- Ba$_{2}$UTiTe$_{7}$ (#62): r2SCAN+rVV10 DOS(E$_{F}$) 0.30 per eV per atom
- Y6Ru5Zn (Cmmm): DFT (r2SCAN) DOS(E$_{F}$) 0.49 per eV per atom
- Ag$_{3}$PuF$_{8}$ (#12): r2SCAN+U DOS(E$_{F}$) 0.46 per eV per atom
- Zr$_{4}$W$_{2}$Al$_{3}$C$_{3}$ (#15): DFT (r2SCAN) DOS(E$_{F}$) 0.32 per eV per atom
- ordered Ca$_{3}$Mg$_{0.5}$Zn$_{0.5}$ (#139): DFT (r2SCAN) DOS(E$_{F}$) 0.94 per eV per atom
- Ca$_{8}$Cr$_{3}$N$_{8}$ (#12): DFT (r2SCAN) DOS(E$_{F}$) 0.28 per eV per atom
- La$_{6}$IrIn$_{3}$ (#58): DFT (r2SCAN) DOS(E$_{F}$) 0.73 per eV per atom
- Ag6Au5 (C2/m): DFT (r2SCAN) DOS(E$_{F}$) 0.26 per eV per atom
- K$_{2}$PaNpSe$_{4}$ (#10): r2SCAN+rVV10 DOS(E$_{F}$) 0.32 per eV per atom
- Pt$_{2}$CuGe (#123): DFT (r2SCAN) DOS(E$_{F}$) 0.32 per eV per atom
- LaY$_{2}$Au$_{3}$ (#123): DFT (r2SCAN) DOS(E$_{F}$) 0.64 per eV per atom
- Nb12PdAl3 (Pmmm): DFT (r2SCAN) DOS(E$_{F}$) 1.21 per eV per atom
- Ru$_{4}$ZnP$_{2}$ (#62): DFT (r2SCAN) DOS(E$_{F}$) 0.17 per eV per atom
- Ba$_{2}$Co$_{2}$Ge$_{2}$N (#2): DFT (r2SCAN) DOS(E$_{F}$) 0.37 per eV per atom
- Hf$_{4}$ON (#14): DFT (r2SCAN) DOS(E$_{F}$) 0.43 per eV per atom
- BaPtGe$_{2}$Si (#107): DFT (r2SCAN) DOS(E$_{F}$) 0.33 per eV per atom
- Zr$_{2}$Ta (#12): DFT (r2SCAN) DOS(E$_{F}$) 0.88 per eV per atom
- GdNi$_{2}$Hg (#51): DFT (r2SCAN) DOS(E$_{F}$) 0.66 per eV per atom
- Hf$_{2}$RhCu (#123): DFT (r2SCAN) DOS(E$_{F}$) 0.74 per eV per atom
- La$_{3}$SnS$_{6}$ (#36): r2SCAN+rVV10 DOS(E$_{F}$) 0.13 per eV per atom
- BaPd$_{2}$Si (#63): DFT (r2SCAN) DOS(E$_{F}$) 0.39 per eV per atom
- Rb$_{3}$BaCe$_{2}$S$_{6}$ (#12): r2SCAN+rVV10 DOS(E$_{F}$) 0.91 per eV per atom
- PuMn$_{2}$ (#166): DFT (r2SCAN) DOS(E$_{F}$) 0.59 per eV per atom
- Sc$_{2}$MgNi$_{2}$ (#71): DFT (r2SCAN) DOS(E$_{F}$) 0.73 per eV per atom
- ReGa4 (Im-3m): DFT (r2SCAN) DOS(E$_{F}$) 0.36 per eV per atom
- CuV2Se2S2 (F-43m): DFT (r2SCAN) DOS(E$_{F}$) 0.21 per eV per atom
- Ba$_{2}$InSnS$_{5}$ (#36): r2SCAN+rVV10 DOS(E$_{F}$) 0.11 per eV per atom
- Mn$_{2}$PdN (#59): DFT (r2SCAN) DOS(E$_{F}$) 0.28 per eV per atom
- Ca3Ni2Ge3 (Cmcm): DFT (r2SCAN) DOS(E$_{F}$) 0.65 per eV per atom
- Ti$_{8}$C$_{4}$ON$_{3}$ (#166): DFT (r2SCAN) DOS(E$_{F}$) 0.36 per eV per atom
- Y$_{3}$Ni$_{7}$Pd$_{2}$ (#166): DFT (r2SCAN) DOS(E$_{F}$) 0.83 per eV per atom
- Sr2Pd5Zn5 (Pmmm): DFT (r2SCAN) DOS(E$_{F}$) 0.31 per eV per atom